First-principles data

Na2AgAuSe2 (P-6m2) was studied in PBEsol, where its density of states within about 0.2 eV of the Fermi level equals 0.039 states/eV per atom. SrZn3 (R-3m) was studied in PBEsol, where its density of states within about 0.2 eV of the Fermi level equals 0.487 states/eV per atom, its mean Fermi velocity equals 6.638 10⁵ m/s, its shear modulus (Hill average) equals 24.34 GPa, its Young's modulus (Hill average) equals 62.34 GPa, its elastic constant C11 equals 118.1 GPa and its elastic constant C12 equals 33.86 GPa. Within rSCAN, La2Co3Ge (R-3m) is found to have a density of states within about 0.2 eV of the Fermi level of 0.671 states/eV per atom. SrAg2Ga (R-3m) (+1.6% [1-100] uniaxial strain) was studied in r²SCAN+D3(BJ)-ATM, where its density of states within about 0.2 eV of the Fermi level equals 0.469 states/eV per atom, its mean Fermi velocity equals 7.008 10⁵ m/s, its energy relative to the unstrained cell equals 1.395 meV/atom and its uniaxial stress, positive in tension equals 1.221 GPa. Lu2N (R-3m) was studied in optB88-vdW, where its density of states within about 0.2 eV of the Fermi level equals 0.610 states/eV per atom, its mean Fermi velocity equals 3.732 10⁵ m/s, its Drude plasma energy (mean over directions) equals 3.829 eV, its Drude plasma energy (in the basal plane) equals 4.348 eV, its Drude plasma energy (along c) equals 2.483 eV and its resistivity times mean free path, ρλ (mean over directions) equals 13.97 10⁻¹⁶ Ω m². PtTe2 (P-3m1) (+0.75% shear strain between [1-100] and [11-20]) was studied in WC, where its density of states within about 0.2 eV of the Fermi level equals 0.420 states/eV per atom and its mean Fermi velocity equals 5.134 10⁵ m/s. Within rVV10, Mg3Pt2ZnSi2 (P3m1) is found to have a density of states within about 0.2 eV of the Fermi level of 0.295 states/eV per atom. MoN (P63/mmc) was studied in HSE06, where its density of states within about 0.2 eV of the Fermi level equals 0.277 states/eV per atom. Within HSE12s, A15-type V3Ge (-0.5% [001] uniaxial strain) is found to have a density of states within about 0.2 eV of the Fermi level of 0.816 states/eV per atom, an energy relative to the unstrained cell of -1.395 meV/atom and a uniaxial stress, positive in tension of 0.783 GPa. Rh2In2Sn (P-3m1) was studied in PBEsol, where its density of states within about 0.2 eV of the Fermi level equals 0.435 states/eV per atom. La3CSb (Pm-3m) was studied in HSE06, where its density of states within about 0.2 eV of the Fermi level equals 0.594 states/eV per atom. SnGe9 (I-4m2) was studied in r²SCAN, where its density of states within about 0.2 eV of the Fermi level equals 0.012 states/eV per atom. Within HSE12, SrN2 (I4/mmm) is found to have a density of states within about 0.2 eV of the Fermi level of 0.347 states/eV per atom and a mean Fermi velocity of 7.072 10⁵ m/s. Within r²SCAN, Mg2TiZn6 (P6/mmm) is found to have a density of states within about 0.2 eV of the Fermi level of 0.501 states/eV per atom. Within r²SCAN, ZrNiGe (P-62m) is found to have a density of states within about 0.2 eV of the Fermi level of 0.492 states/eV per atom. Within HSE06, Ca3In2Al (P4/mmm) is found to have a density of states within about 0.2 eV of the Fermi level of 0.353 states/eV per atom.